Computed values

## Cl2 adsorbate on the clean (0001) surface of ruthenium, coverage 0.99 per nm², reacted: split into 2 × Cl (on Ru), 1 Cl-Cl bond opened
RPBE results
shortest adsorbate–surface Cl–Ru distance: 2.52 angstrom